Calculated properties

1. CaCu2O3 (calcium copper oxide) (Pmmn, #59), nickel-on-copper substitution, 1 in 16: DFT-PBEsol (remark: doubtful: the run may have ended in a false, metastable or unconverged electronic or spin state) density of electronic states g(E) within roughly 0.4 eV on either side of the Fermi level 0.308 states/eV per atom, total spin magnetic moment of the cell 0.028 μ_B, highest spin moment of any atom 0.205 μ_B
2. TiRuRhZn, (110) film, about 8 Å thick: DFT-PBEsol density of electronic states g(E) within roughly 0.2 eV on either side of the Fermi level 0.632 states/eV per atom
3. HgCsFCl2 (P2_1/m, #11): DFT (r2SCAN) enthalpy of formation -1.66 eV/atom
4. Bi2Pd (Fm-3m), Sb substituting for Bi, 1 in 16: vdW-DF3-opt1 density of electronic states g(E) within roughly 0.4 eV on either side of the Fermi level 0.394 states/eV per atom